r2SCAN run on Ag5Al (P-3m1), (11-20) surface, 8.7 Å film (remark: doubtful) finished: near-Fermi-level density of states (DOS, window half-width ≈ 0.2 eV) = 0.362 states/eV per atom
PBEsol run on Bi2VSbO8 (I-4) finished: computed bandgap = 2.31 eV